Computed values

formula & symmetry & theory & remark & result \\
\hline
Ni7Rh2Cu2 & P-1 & r2SCAN & - & atomic volume 11.4 Å³/atom \\
Magnus's green salt (diamminedichloridoplatinum(II)) & - & r2SCAN+rVV10 & - & shortest N–H bond length 1.02 Å; shortest Pt–N bond length 2.05 Å; shortest Pt–Cl bond length 2.33 Å \\
La$_2$Ir$_4$CuGe$_3$ (lanthanum iridium copper germanide) & P$\bar{4}$m2, tetragonal & r2SCAN & - & Bader volume averaged over La sites 20.0 Å³; Bader volume averaged over Ir sites 21.9 Å³; Bader volume averaged over Cu sites 12.7 Å³; Bader volume averaged over Ge sites 14.6 Å³ \\
Ag5Zn4Al & P4/mmm & r2SCAN & - & plasma frequency 8.18 eV; v$_F$,rms 13.5 ×10⁵ m/s; ρ$_0$ × λ 10.2 ×10⁻¹⁶ Ω m²; smallest principal plasma frequency 7.61 eV; ω$_p$,max 8.45 eV; product of bulk resistivity and mean free path (ρ$_{0λ}$) along the optimal axis 9.49 ×10⁻¹⁶ Ω m² \\
NbRh$_2$Al$_3$ intermetallic & P4/mmm, tetragonal & r2SCAN & metallic, and in good metals electrons carry most of the heat & B/G 1.92; v$_l$ 6.58 km/s; transverse sound velocity 3.65 km/s; average elastic wave velocity v$_m$ 4.06 km/s; characteristic Debye temperature Θ 498 K; minimum lattice contribution to the thermal conductivity 1.3 W/m·K \\
CsK$_2$NpO$_4$ (cesium potassium neptunium oxide) & C2/m, monoclinic & r2SCAN & - & Np local moment 1.72 Bohr magnetons \\
Na$_3$Mg$_2$IrO$_6$ (sodium magnesium iridium oxide) & C2/m, monoclinic & r2SCAN & - & m$_e$* (DOS) 6.5 m₀; effective conduction band density of states (300 K) 4.1e+20 cm^-3; gap to the next-higher conduction band in the same spin channel 0.15 eV; hole mass 3.4 m₀; m*$_{DOS}$,h 11 m₀; effective density of states at the valence band edge at room temperature 8.7e+20 cm^-3 \\
titanium(IV) oxide (TiO$_2$) & Pnma, orthorhombic & r2SCAN & - & per-atom electron population of the occupied Ti(3d) states 2.0; Ti 3d-band center vs. VBM (occupied states) -2.73 eV; per-atom electron population of the occupied O(2p) states 4.9; O 2p-band center vs. VBM (occupied states) -1.96 eV \\